Calculations on Eu2HClF2 [P-3m1, No. 164] with DFT (r2SCAN) (remark: the magnetic order is undecided) yield a magnetic moment of 2.33 μB per atom.

Calculations on La2GaAlO6 [R-3, No. 148] with DFT (r2SCAN) yield a magnetic moment of 0.00 μB per atom.

With DFT (r2SCAN), we obtain for BaGaSn [I41md, No. 109] a magnetic moment of 0.00 μB per atom.

With DFT (PBE), we obtain for PbMgSiO4 [Cc, No. 9] a magnetic moment of 0.00 μB per atom.

Calculations on Fe3Co4Al [P4/mmm, No. 123] with DFT (r2SCAN) yield a magnetic moment of 1.87 μB per atom.

Calculations on CoHfTiO5 [Cmc21] with DFT (PBE) yield a magnetic moment of 0.00 μB per atom.

With r2SCAN+U+rVV10, we obtain for gamma-manganese oxyhydroxide a magnetic moment of 0.00 μB per atom.

Calculations on Lu2YPd2 [P3m1] with DFT (r2SCAN) yield a magnetic moment of 0.00 μB per atom.

Calculations on Li3Ni2CoO6 [C2] with DFT (r2SCAN) yield a magnetic moment of 0.00 μB per atom.

With r2SCAN+rVV10, we obtain for MnThO [P4/nmm, No. 129] a magnetic moment of 0.00 μB per atom.

With DFT (r2SCAN), we obtain for LiCoMnO4 [Imma, No. 74] a magnetic moment of 0.00 μB per atom.

With DFT (r2SCAN), we obtain for Ba6Fe3Ge5Te5 [R-3m] (remark: the magnetic order is undecided) a magnetic moment of 0.39 μB per atom.

With r2SCAN+rVV10, we obtain for Na2BiAs [P21/c] a magnetic moment of 0.00 μB per atom.

Calculations on Mn4GeSe2 [I4/mmm, No. 139] with DFT (r2SCAN) yield a magnetic moment of 0.00 μB per atom.

Calculations on CeNi4IrAs3 [Cmc21, No. 36] with DFT (PBE) yield a magnetic moment of 0.00 μB per atom.

Calculations on ZrNiGa2 [Cmcm, No. 63] with DFT (r2SCAN) yield a magnetic moment of 0.00 μB per atom.

Calculations on CsAgCl2 [I-42d, No. 122] with DFT (r2SCAN) yield a magnetic moment of 0.00 μB per atom.

With r2SCAN+rVV10, we obtain for Ni2Ta9S6 [P-62m] a magnetic moment of 0.00 μB per atom.

With DFT (PBE), we obtain for Zr4W3 [P6/mmm] a magnetic moment of 0.00 μB per atom.

With DFT (r2SCAN), we obtain for UPdGa5 [P4/mmm, No. 123] a magnetic moment of 0.00 μB per atom.

Calculations on BiNiReO6 [P21] with DFT (r2SCAN) yield a magnetic moment of 0.00 μB per atom.

With DFT (r2SCAN), we obtain for HfPdGe [P21/m, No. 11] a magnetic moment of 0.00 μB per atom.

Calculations on Ga2Ge2Se [I41/amd, No. 141] with DFT (r2SCAN) yield a magnetic moment of 0.00 μB per atom.

Calculations on Ba2CoFeO6 [P4mm, No. 99] with r2SCAN+U yield a magnetic moment of 0.70 μB per atom.